First-principles data

Crystal  Space group  System  Functional  Result
orthorhombic CdZnSSe (100)  Pmn2_1  14.2 Å film  PBEsol  electron affinity 4.23 eV
monoclinic Al2PAs  C2/m  Si_{P} center, 1 in 12  MVS  average DOS within approximately ±0.4 eV of the Fermi level 0.193 states/eV per atom
chalcopyrite silver aluminium telluride  -  Bi_{Ag} center, 1 in 8  r2SCAN  ⟨dNN⟩ (dopant site, 4-fold coordination) 2.975 angstrom; ΔV/V (per-atom volumes) 2.376 %
cubic Cs2AgPbCl6  Fm-3m  -  PBEsol  Poisson's ratio (Voigt–Reuss–Hill average) 0.339; polycrystalline longitudinal sound velocity 3.269 km/s; polycrystalline shear wave velocity 1.615 km/s; Debye characteristic temperature from elastic data 174.1 K
tetragonal Co4Cu  I4/mmm  neutral v_{Cu} center, 25-atom cell, Cu-rich  r2SCAN  defect formation energy 1.35 eV
Li2O  Fm-3m  Se substituting for Li, 1 in 16  HSE06  ⟨dNN⟩ (dopant site, 4-fold coordination) 2.236 angstrom; ΔV/V (per-atom volumes) 14.84 %
MgMn2Rh3  P4/mmm  -  LDA  average DOS within approximately ±0.2 eV of the Fermi level 0.873 states/eV per atom; spin polarization near the Fermi level 72.02 %; maximum local spin moment 3.161 μ_B
Ge5S6  C2/m  -  PBEsol  ΔHf -0.30 eV atom⁻¹
InAl5N4As2  R3  Zn substituting for Al (site 2 of 3), 1 in 10  r2SCAN  energy of substitution 2.60 eV
orthorhombic cobalt arsenic sulfide (CoAsS)  Pca2_1  (010) slab, 11.0 Å film  HSE06  ionization potential (IP) 5.52 eV
D022 niobium trialuminide  -  neutral Nb_{Al} center (site 2 of 2), 36-atom cell, Nb-rich  PBEsol  defect formation energy 1.46 eV
trigonal Ti6AuAs2  P31m  neutral v_{As} center, 27-atom cell, from the pure elements  PBEsol  defect formation energy 4.51 eV